Computed values

UMgO2Cl4 in C2/m, No. 12, (010)-oriented surface by HSE06, with the vacuum from r²SCAN+rVV10 => hybrid-functional (HSE06) electron affinity at the most stable facet 5.32 eV
LiAsTeO<sub>6</sub>(0001) in P-31c by HSE06, with the vacuum from r²SCAN+rVV10 => hybrid-functional (HSE06) electron affinity at the most stable facet 4.04 eV
AgSnF6 in P-1, (010) surface by HSE06, with the vacuum from r²SCAN+rVV10 => hybrid-functional (HSE06) electron affinity at the most stable facet 7.53 eV